When a Cl atom (bonded to Mo, and to Si of the surface) of intact adsorbed MoOCl4 on dried amorphous SiO2, with strained, exposed Si and 1.4 free OH per nm² (coverage 0.69 per nm²) is calculated with r²SCAN ΔSCF on r²SCAN+rVV10 geometries (remark: not checked against measurements; one small patch, and a learned potential made the glass; the surface is metastable, as it has a lower form; at best metastable, as a reacted form is lower), the core-level Cl 2p3/2 binding-energy shift (relative to Cl bonded to Mo in gaseous MoOCl4) is 0.47 eV, the initial-state part of the Cl 2p3/2 shift (relative to Cl bonded to Mo in gaseous MoOCl4) is 0.95 eV and the final-state (screening) part of the Cl 2p3/2 shift (relative to Cl bonded to Mo in gaseous MoOCl4) is -0.48 eV. When a Cl atom (in Cl3Ta; bonded to Ta, and to Mo of the surface) of reacted TaCl5 (split into Cl3Ta (on Mo) and 2 × Cl (on Mo)) on Mo(110) (clean surface) (surface concentration Γ = 0.89 nm⁻²) is calculated with RPBE ΔSCF on r²SCAN+rVV10 geometries (remark: not checked against measurements; other products may be lower), the core-level Cl 2p3/2 binding-energy shift (relative to Cl bonded to Ta in gaseous TaCl5, the mean over its unlike such atoms, after adding the adsorbate-free surface's work function) is -2.05 eV. We ran RPBE ΔSCF on r²SCAN+rVV10 geometries on a Cl atom (bonded to Al) of intact adsorbed AlCl3 on Rh(111) (clean surface) (surface concentration Γ = 1.01 nm⁻²) (remark: not checked against measurements; at best metastable, as a reacted form is lower) and found that its core-level Cl 2p3/2 binding-energy shift (relative to Cl bonded to Al in gaseous AlCl3, after adding the adsorbate-free surface's work function) is -3.21 eV. We ran PBEsol ΔSCF on r²SCAN+rVV10 geometries on a Cl atom (in Cl3Hf; bonded to Hf, and to Zn of the surface; one of 2 alike) of the adsorbed product of the step HfCl4 → HfCl3* + Cl* on clean wurtzite ZnO(10-10) (surface concentration Γ = 0.75 nm⁻²) (remark: not checked against measurements; the product may have lower forms) and found that its core-level Cl 2p3/2 binding-energy shift (relative to Cl bonded to Hf in gaseous HfCl4) is -1.64 eV.